Calculated properties

Within r²SCAN, Lu on Hf's site next to Lu on Hf's site in monoclinic HfO2 (P21/c) (net spin 1 μB at charge -1 and 0 μB at charge -2, in a metastable form at charge -2) (remark: one charge is never the lowest (negative U); the pair isn't bound at some charges; such energies were too low in their lab check) is found to have a vertical luminescence energy for conduction-band electron capture, initial defect charge -1 of 3.64 eV.
C on O's site near the interface of amorphous HfO2 on amorphous InGa3Zn2O8 (6.8 Å into the amorphous InGa3Zn2O8 from interface 2) was studied in HISS (remark: one site in one model; one charge is only metastable; the glass itself may hold the carrier; includes a wider rearrangement of the stack; the same calculation in HSE06 missed its lab check), where its thermodynamic charge-state transition energy (+2/+1) measured from the valence band top of amorphous InGa₃Zn₂O₈ equals 4.66 eV.
An In atom (bonded to 6 O; 3.43 Å from the defect) at an O vacancy holding one H (charge -1; as H on metal; the missing O was bonded to 2 In and 1 Ga; nearest metals In at 1.8 Å, In at 1.8 Å, Ga at 2.1 Å, In at 3.1 Å and Ga at 3.2 Å) in amorphous In-Ga-Zn oxide (In:Ga:Zn = 4:2:3) was studied in HSE06 on r²SCAN geometries (remark: such values missed their lab check, which had only other elements; a learned potential made the glass; it may ionize in a larger cell; metals trap two of the electrons, and in HSE06 such forms are almost never as stable as charge +1), where its ¹¹⁵In nuclear quadrupole coupling constant (C_Q) equals 146 MHz.
The recoil ejection of O from the surface of bare buckled-dimer Ge(100)-p(2×2) + O (0.8 nm⁻²) (kick along the outward normal to the O atom, which has 2 O-Ge bonds to the surface and is outermost, 1.28 nm² cell at 0 K) was studied in r²SCAN (remark: Bader's method divides the host's own bonds unreliably), where its pre-recoil average Bader net charge of the germanium atoms bonded to it equals 0.67 e.
Within r²SCAN+rVV10, the reaction Sn* + 4 F* + 2 H2O(g) → Sn vacancy + SnF2(OH)2(g) + 2 HF(g) at a top Sn atom (originally bonded to 6 F) on (001) SnF₄ (1.65 nm² cell) (remark: this method missed its lab check on which materials etch) is found to have a ΔE_overall per atom removed of 5.03 eV.
An O atom (bonded to 3 In and 1 Zn at 1.99 to 2.37 Å) in amorphous In-Ga-Zn oxide (In:Ga:Zn = 2:1:3) (defect-free, quenched sample 3) was studied in HSE06 on r²SCAN geometries (remark: such values missed their lab check; a learned potential made the glass), where its ¹⁷O quadrupole coupling constant (C_Q) equals 2.29 MHz.
the reaction TaF5* → TaF4* + F* on Si-terminated TaSi2(10-12) precovered with 6.5 I per nm² (1.53 nm² cell) was studied in harmonic transition-state theory on r²SCAN+rVV10//rev-vdW-DF2 (remark: the same calculation in rev-vdW-DF2 missed its lab check on clean surfaces' barriers; the surface itself rearranges; an adsorbed state may be short-lived; the search may have missed a lower arrangement of the layer; may be too fast, as any rise to the separated fragments isn't counted), where its lg(k_fwd/s⁻¹) at 200 °C equals -5.4, its lg(k_fwd/s⁻¹) at 300 °C equals -2.4 and its lg(k_fwd/s⁻¹) at 400 °C equals -0.3.
The removal of one surface atom as NbO2(g) on initially bare NbN(100) after substitution of 2.6 N/nm² by O (0.78 nm² cell) was studied in r²SCAN+rVV10 (remark: not checked against measurements; a rebuilt layer, which a real surface needn't reach; an upper bound), where its removal energy of the most easily removed site found, with surface species providing any ligands equals 8.02 eV.
An Os substitutional on In in bixbyite indium oxide (charge +3, spin 1, on the In site with 6 O at a mean 2.19 Å, about C2 symmetry, nucleus: In with 6 O at 2.08 to 2.43 Å, 3.43 Å from the atom with the most spin, mean of 2 alike) was studied in DD-PBE0 on HSE06 geometries (remark: the sign means little, as η is near 1), where its indium-115 quadrupole coupling constant eQV_zz/h equals -64.3 MHz.
Within binary-encounter-Bethe (BEB) theory on Hartree-Fock orbitals with an ωB97M-V threshold, gaseous ScEt2(OH) (name: diethyl(hydroxo)scandium) (remark: not checked against measurements) is found to have a maximum total electron-impact ionization cross section of 16.9 Å² and an electron energy at the peak of the ionisation cross section of 75 eV.
Within HSE06 on r²SCAN geometries, InAs:Sn (F-43m, [Sn] = 1.1×10²¹ cm⁻³, 6.25% of the As sublattice) (periodic array of neutral dopants, at the undoped r2SCAN+rVV10 lattice, no spin-orbit coupling) (remark: not checked against measurements) is found to have a Fermi level position below the valence band maximum of 0.236 eV and an energy difference between the conduction band edge and the Fermi level (Ec − EF) of 0.491 eV.
Within GGA-PBEsol, Pca21 Hf₀.₅Zr₀.₅O₂ with S replacing 6.25% of the anions (stress-free, one quasi-random Hf16Zr16O60S4 cell, lowest unconstrained path found for polarization reversal in 32 formula units) (remark: not checked against measurements; the path passes a structure below both polar states) is found to have a barrier height for polarization switching of 19.1 meV per formula unit.
anatase-phase TiO₂ with 1 B substituted for Ti and 1 H inserted interstitially in a cell of 16 formula units (lowest arrangement found, stress-free, space group P1, the ideal anatase cell's axes a ≤ b) was studied in r²SCAN+rVV10 (remark: not checked against measurements; includes local shifts around the defects), where its average a-axis polar displacement of titanium atoms equals 0.008 Å, its average polar shift of Ti in the b direction equals 0.010 Å, its average polar displacement of Ti along c equals 0.005 Å and its point-charge polarization with formal ionic charges equals 12.6 μC/cm².
Within r²SCAN with half a core hole, an O atom (neighbours Zn at 1.83 Å (which has 4 O), Zn at 1.89 Å (4 O), Zn at 1.95 Å (4 O), Zn at 2.13 Å (5 O)) in amorphous In-Zn-O with In:Zn = 1:2 (defect-free, quenched sample 6, 1 eV broadening, energy scale calibrated to ZnO's measured peak) (remark: not checked against measurements; a learned potential made the glass) is found to have a peak absorption cross section at the oxygen K edge (1st peak out of 4) of 0.98 Mb, a σ_abs at O K-edge peak 2 of 4 of 1.17 Mb, an O K-edge XANES peak cross-section (peak 3 of 4) of 0.56 Mb and a peak absorption cross section σ_peak at the oxygen K edge (4th peak out of 4) of 0.58 Mb.
gaseous Si(NMe2)3(OH) (name: tris(dimethylamino)(hydroxy)silane) was studied in binary-encounter-Bethe (BEB) theory on G0W0 levels//ωB97X-D3(BJ) (remark: this method missed its lab check), where its maximum total electron-impact ionization cross section equals 31.0 Å².
Within PBEsol on r²SCAN+rVV10 geometries, an orthorhombic (Pca2_1) Hf₀.₅Zr₀.₅O₂(001) ferroelectric capacitor with Mo(110) electrodes at zero bias (8 cation planes thick, ordered alloy, bcc Mo strained to fit the film, abrupt single-domain model, polarization counted from cubic fluorite, with Sc in place of all the outermost cations and 1/2 O removed for each outermost cation at its top interface, at the bottom electrode) (remark: the same calculation in r2SCAN+rVV10 missed its lab check; includes any change in the interface's bonding) is found to have a change in electron Schottky barrier height on polarization reversal (P away from minus toward the electrode) of 0.00 eV.
The reaction Al-O + HF → Al-F + H-O of one molecule with one Al-O bond in a-LaAlO₃ (at one 1.76 Å bond picked for a low transition state, with the attacked Al bonded to 4 O, and the leaving O to 1 Al and 3 La at angles of 84°, 123° and 131° to the bond) was studied in r²SCAN on r²SCAN+rVV10 geometries (remark: the same calculation in r2SCAN+rVV10 missed its lab check on reaction energies; a learned potential made the glass; other bonds change too; the search is unsure in glasses with a metal; the molecule falls apart with no barrier; the attacked bond doesn't fully break), where its ΔEr with respect to the isolated gas molecule and the empty glass host (exothermic if < 0) equals -1.83 eV.
Within HSE, the Ni interstitial in rhombohedral bismuth telluride (remark: a lower state may be missing; a charge may not be stable; this method missed its lab check on levels) is found to have a zero-phonon line for electron capture in charge state +2 of 0.71 eV, a reorganization energy for electron capture by the q = +2 defect of 0.15 eV, an average vibrational quantum for electron capture by a centre of charge +2 of 12 meV, a Huang–Rhys factor (lower bound) for electron capture in the +2 charge state of 12.2, a classical nonradiative multiphonon (NMP) barrier for electron capture in charge state +2 of 0.53 eV and an Eem (radiative e⁻ capture, initial charge +2) of 0.56 eV.
Within PBEsol on HSE06 geometries, a Si vacancy with added 2 H (charge -1; spin moment 1 μB; 2.1 Å into the 4H-SiC from the interface; nearest its centre are H at 0.9 Å, H at 0.9 Å and C at 1.8 Å) in a stack of SiO₂ on (11-20)-oriented SiC (4H polytype) (remark: atoms' shifts narrowly missed their lab check; one small model of the interface) is found to have an initial-state Si 2p BE shift due to the defect for the atom with the highest of 3 distinct values 3.2 Å from its center of -0.54 eV, a defect-induced initial-state O 1s core-level shift for one atom 3.3 Å from the defect center of -0.53 eV, a defect-induced initial-state Si 2p core-level shift for one atom 3.3 Å from the defect center of -0.63 eV and a defect-induced initial-state C 1s core-level shift for one atom 3.7 Å from the defect center of -0.45 eV.
The band of the antisymmetric Mo-O stretch of O bonded to Ga and Mo (one mode per cell) at the reacting site after the step MoO2Cl2 → MoO2Cl* + Cl* on pristine GaAs(110) (1.4 nm² cell) was studied in rev-vdW-DF2 (remark: the product may have lower forms), where its average length of the stretching bonds equals 1.742 Å.
the reaction CH2OH* → HCHO* + H* on Al/Cu-terminated θ-CuAl2(101) was studied in rev-vdW-DF2 (remark: this method missed its lab check), where its activation energy (Ea) relative to the adsorbed reactant state equals 0.61 eV.
Within rev-vdW-DF2, SiH₂I on Ni/Si-terminated NiSi(111) with 1.3 iPr-amd nm⁻² preadsorbed (1.54 nm² cell, iPr-amd: N,N'-diisopropylacetamidinate) is found to have a minimum Si-Si bond length between adsorbate and surface of 2.33 Å, a Si–H bond length in the adsorbate of 1.49 Å and a Si–I bond length in the adsorbate of 2.51 Å.
Within rev-vdW-DF2, Al(CH₃)₃* + ZrBr₄* → Al(CH₃)₃Br* + ZrBr₃* over Al-terminated ZrAl₃(110) in the D0_23 structure (remark: this method puts whole depositions too far uphill) is found to have a ΔE of reaction with adsorbates at infinite separation of 1.05 eV.
a near-interface Si vacancy in Al₂O₃/Si(001) (8.6 Å into the Si from interface 2, the lower (001) face of Si against Al2O3, at a site bonded to 4 Si) was studied in HSE (remark: one site in one model), where its total spin moment in charge state +1 equals 1 μB, its minimum Si–Si distance across the vacancy (q = +1) equals 3.14 Å and its Hirshfeld spin population of the most spin-polarized atom, Si, charge state +1 equals 0.48 μB.
a C monomer on Os(0001) was studied in r²SCAN+rVV10 (remark: not checked against measurements), where its adsorption energy relative to the free atom (negative = bound) equals -7.697 eV.
Within LAK on r²SCAN geometries, an O atom (bonded to 2 Ga and 1 Zn; 3.06 Å from the defect) at interstitial H (charge +1; as a hydroxyl; nearest metals Ga at 2.3 Å, Zn at 2.3 Å, Ga at 2.7 Å, Ga at 3.0 Å and Ga at 3.6 Å) in amorphous Ga-Zn oxide (Ga:Zn = 5:1) (remark: such values missed their lab check; a learned potential made the glass) is found to have a ¹⁷O quadrupole coupling constant (C_Q) of 3.93 MHz.
The adsorbed product of the step O-H* + Ti(NMe2)4 → O-Ti(NMe2)3* + HNMe2 on 4H-SiC(0001), with one OH on each top Si atom (coverage 1.02 per nm²) was studied in r²SCAN on r²SCAN+rVV10 geometries (remark: an idealized termination; the product may have lower forms), where its vacuum-level shift upon adsorption (vs. the adsorbate-free surface) equals -0.77 eV.
Within r²SCAN + Kubo-Greenwood on PBEsol geometries, a random distribution of Zn on the W sublattice of tungsten (Im-3m) (12.0 per 100 lattice sites, atoms at rest, averaged over directions) (remark: spin-orbit coupling, which is left out, would probably raise it) is found to have an electrical resistivity in the T → 0 limit of 90.1 uOhm cm and a residual resistivity per unit defect concentration of 7.5 μΩ cm per % of sites.
Within ωB97M-V//ωB97X-D3(BJ), the vapor-phase conversion of RhCl₃ into RhH(OH)Cl₃ via H₂O oxidative addition (remark: this method missed its lab check on transition metals' reaction enthalpies; a ground state's spin is unsure; a species has a lower, rearranged form) is found to have a ΔH_rxn at 298 K of 131.0 kJ mol⁻¹, a free enthalpy of reaction ΔrG at 100 °C and 1 bar of 181.4 kJ mol⁻¹, a free enthalpy of reaction ΔrG at 200 °C and 1 bar of 194.6 kJ mol⁻¹, a free enthalpy of reaction ΔrG at 300 °C and 1 bar of 207.4 kJ mol⁻¹ and a free enthalpy of reaction ΔrG at 400 °C and 1 bar of 220.0 kJ mol⁻¹.
Within ωB97M-V//ωB97X-D3(BJ), gaseous In(OH)(Me-amd)2 (name: bis(N,N'-dimethylacetamidinato)(hydroxo)indium) is found to have a contribution of nitrogen 2p atomic orbitals to the molecular orbital that loses an electron on vertical ionization of 87 %, a contribution of hydrogen 1s atomic orbitals to the molecular orbital that loses an electron on vertical ionization of 10 % and an RMS radius of the orbital vacated by vertical ionization of 1.8 Å.
the aqueous cleavage of the Si-N bond of SiCl(OH)2-NHSiH3 (a cluster model of nitride with leftover Cl) by HF2⁻ with NH4⁺ (3 further explicit waters, etchant at 1 mol/L, its parts already together, associative path) was studied in ωB97M-V/C-PCM//B3LYP-D4 (remark: this method missed its lab check), where its ΔGPC relative to isolated reactants (T = 25 °C) equals -52.2 kJ mol⁻¹.
gaseous Zn(MeCp)2 (name: bis(methylcyclopentadienyl)zinc) was studied in G0W0@ωB97X-D3(BJ)//ωB97X-D3(BJ) (remark: not checked against measurements), where its binding energy of occupied level 14 counted down from the HOMO, degenerate levels counted once equals 14.8 eV, its binding energy of occupied level 15 counted down from the HOMO, degenerate levels counted once equals 16.0 eV, its binding energy of occupied level 16 counted down from the HOMO, degenerate levels counted once equals 16.0 eV, its binding energy of occupied level 17 counted down from the HOMO, degenerate levels counted once equals 16.4 eV, its binding energy of occupied level 18 counted down from the HOMO, degenerate levels counted once equals 16.4 eV and its binding energy of occupied level 19 counted down from the HOMO, degenerate levels counted once equals 16.5 eV.